methylated a-SiO2 (SiOCH model) with 2.8 Si-CH3 and 1.4 OH per nm², reaction OH* + Hacac → acac* + H2O (Hacac = acetylacetone (enol)), in-plane cell area 1.45 nm² by r2SCAN+rVV10 (remark: one patch of a glass that a learned potential made; the slab may have a lower form) -> Si-O distance of the bond formed in the reaction, in the product geometry 1.63 Å